Crystal & Space group & Case & Method & Remark & Result \\
\hline
ordered Al$_{0.5}$In$_{0.5}$ & P4/mmm & $\mathrm{Zn_{In}}$, 1 in 16 & r2SCAN & - & mean distance from the doped site to its 12 nearest neighbours 2.998 Å \\
In & I4/mmm & Zn substituting for In, 1 in 27 & r2SCAN & - & mean distance from the doped site to its 12 nearest neighbours 3.260 Å; change in volume per atom -1.381 % \\
lithium cadmium carbide LiCdC$_{12}$ & P6/mmm & $\mathrm{Pb_{Cd}}$, 1 in 4 & PBEsol & doubtful & mean distance from the doped site to its 12 nearest neighbours 3.551 Å \\
L12 AlCu$_{3}$ & - & $\mathrm{Cd_{Cu}}$, 1 in 24 & PBE & - & mean distance from the doped site to its 12 nearest neighbours 2.713 Å; change in volume per atom 2.263 % \\